First-principles data

crystal, space group, case, theory, remark, result, observed
ordered W0.25Mo0.75Te0.75S0.5Se0.75, No. 6, -, LAK, -, me* 0.71 m0, -
ScVB2, P21/m, -, PET-OMat-S (machine-learned potential), -, lowest optical phonon frequency at Γ (imaginary shown as negative) 185.2 1/cm, -
BTaO4, No. 141, "(110) facet, 6.6 Å thick", PBEsol, -, nearest-neighbor distance averaged over all atoms 1.577 angstrom; geometric slab thickness excluding atomic radii 6.193 angstrom; shortest interatomic distance d_min 1.468 angstrom, -
ordered Ge0.25Si0.75, No. 63, "neutral V_Si (next to 1 Ge and 3 Si), supercell of 32 atoms", PBEsol, -, average outward displacement of the defect's nearest neighbors -0.258 angstrom; displacement d_max of the most displaced host atom 0.425 angstrom, -
NiZnS4, No. 14, "(010) facet, 11.4 Å thick", PBEsol, -, work function Φ 4.87 eV, -
FeNiB, Fmmm, "(110) surface, 5.3 Å film", PBEsol, -, nearest-neighbor distance averaged over all atoms 2.042 angstrom; geometric slab thickness excluding atomic radii 4.652 angstrom; shortest interatomic distance d_min 1.973 angstrom, -
RuSbAs, No. 31, biaxially strained by -1% in the ordered crystal's own (010) plane, LAK, -, calculated largest Eg near the Fermi energy 0.389 eV; calculated highest occupied to lowest unoccupied eigenvalue gap 0.389 eV, -
ordered Ge0.5Si0.5O2, No. 4, "neutral Li_i, supercell of 24 atoms", PBEsol, -, calculated largest Eg near the Fermi energy 3.717 eV; calculated highest occupied to lowest unoccupied eigenvalue gap 0.000 eV, -
barium disulfide, No. 63, "(001) facet, 12.0 Å thick", PBEsol, -, E_vac − E_CBM 3.03 eV, -
ordered Sn0.25Si0.75, No. 10, "(100) facet, film thickness: 22.8 Å, termination: H", r2SCAN, -, centre-to-centre vertical distance between the film's highest and lowest atoms other than hydrogen 21.93 angstrom; d_min (non-H atoms only) 2.319 angstrom, -
aragonite-type lead(II) carbonate, -, "(001) facet, 4.3 Å thick", PBE, -, E_vac − E_CBM 2.45 eV, -
In2PN, No. 115, "As_P, substitution level 1/8", PBEsol, -, calculated highest occupied to lowest unoccupied eigenvalue gap 0.000 eV, -
bcc Fe, Im-3m, -, PBEsol, -, DOS within ~0.2 eV of EF 0.930 states/eV per atom; Fermi velocity averaged over the Fermi surface 4.080 10⁵ m/s; spin polarization near EF 47.75 %; highest spin magnetic moment among all atomic sites 2.192 μB, "ordered moment = 2.2 μB (bcc, for Fe, 0 K, neutron diffraction)"
Na3As-type trisodium antimonide, -, "(0001) facet, 9.5 Å thick", r2SCAN, -, E_surf 0.30 J m⁻², -
HgCd2S2Se, No. 156, "(11-20) facet, 6.3 Å thick", HSEsol, -, calculated band-gap energy 2.23 eV, -
D022 Mn3Ga, I4/mmm, "neutral Mn vacancy (site 1 of 2), 32-atom cell, Ga-rich", PBEsol, -, E_form 1.57 eV, -
rock-salt ScS, Fm-3m, "(001) surface, 7.7 Å film", SevenNet-0 (machine-learned potential), -, E_surf 0.48 J m⁻², -
NiCuAl2, No. 123, "(110) facet, 8.2 Å thick", PW91, doubtful: it includes the strain energy of another functional's geometry, E_surf 1.19 J m⁻², -
MgZn5O6, P3m1, "F substituting for O (site 2 of 6), 1 in 18", PBEsol, -, substitutional energy 0.26 eV, -
In2AlSb3, No. 156, "(11-20) facet, 6.8 Å thick", LDA, -, E_vac − E_CBM 4.66 eV, -
InAlNSb, No. 160, "Se_Sb, substitution level 1/7", PBEsol, -, DOS within ~0.4 eV of EF 0.235 states/eV per atom, -
ordered YTa0.5Nb0.5O4, No. 21, -, PBE, -, formation energy from the elements -3.17 eV per atom, -
SnGeSeTe, R3m, -, rev-vdW-DF2, -, average volume per atom 28.9 A^3/atom, -
antiperovskite Sc3InN, Pm-3m, "Pb substituting for In, 25% Pb", PBE, -, unit-cell edge length a 4.474 angstrom; mean dopant-site bond length (CN = 12) 3.180 angstrom; relative change in volume per atom 0.267 %, -
BeTa2, No. 140, -, vdW-DF-C09, -, DOS within ~0.2 eV of EF 0.689 states/eV per atom, -
MnBi2Te4, -, "neutral V_Te (next to 3 Mn) in a sheet, supercell of 28 atoms at an in-plane biaxial strain of +0.8%, chemical potentials of the pure elements", SevenNet-l3i5 (machine-learned potential), -, E_form 1.20 eV, -
YScAlN3, No. 156, "(11-20) facet, 9.5 Å thick", PBE, -, IP 2.91 eV, -
Ba3MgZn2B3O9F3, No. 146, -, SevenNet-l3i5 (machine-learned potential), -, polycrystalline shear modulus in the Voigt-Reuss-Hill approximation 29.50 GPa; modulus of elasticity (Hill average) 78.58 GPa; highest zone-center phonon frequency of the computed cell 1254 1/cm; enthalpy of mixing ΔH_mix from the P-6 end members BaZnBO3F and BaMgBO3F -1.549 meV per atom; Poisson's ratio from the Hill-averaged bulk and shear moduli 0.332; longitudinal sound speed in the polycrystalline material 5.123 km s⁻¹, -
gadolinium orthogallate, No. 12, -, PBEsol, -, average volume per atom 13.6 A^3/atom, -
Ti5C2N3, No. 139, "Hf_Ti (next to 2 C and 4 N), dopant: Hf, 20%", PBEsol, -, unit-cell edge length a 3.046 angstrom; lattice constant c 21.63 angstrom; mean dopant-site bond length (CN = 6) 2.188 angstrom; relative change in volume per atom 5.324 %, -
TaSi2, I4/mmm, "(001) surface, 4.1 Å film", PBEsol, -, nearest-neighbor distance averaged over all atoms 2.507 angstrom; geometric slab thickness excluding atomic radii 2.455 angstrom; shortest interatomic distance d_min 2.455 angstrom, -
ordered Mg0.5Zn0.5O, No. 166, "(10-10) facet, 5.3 Å thick", PBE+D3, -, E_vac − E_CBM 3.78 eV, -